Simulation summary

We ran transition-state theory on r2SCAN+rVV10 (no better than guessing on published processes) on the initial uptake of HfI4 after the inhibitor acetylacetone (enol) (100 Pa; a full layer wherever it stays) on clean Cu(111) surface versus an a-HfO$_{2}$ surface with 6.7 OH groups per nm² (precursor partial pressure 10 Pa) (remark: this method missed its lab check on sticking probabilities; first steps on ideal surfaces, not a film's selectivity; one patch of a glass that a learned potential made; this approach missed its lab check on selectivity; uptake on Cu(111) is rough; uptake on HfO2 is rough) and found that its log10 of the relative uptake rate on Cu(111) versus HfO$_{2}$ at 150 °C is 9.5, its log10 of the relative uptake rate on Cu(111) versus HfO$_{2}$ at 250 °C is 7.6 and its log10 of the relative uptake rate on Cu(111) versus HfO$_{2}$ at 350 °C is 6.3.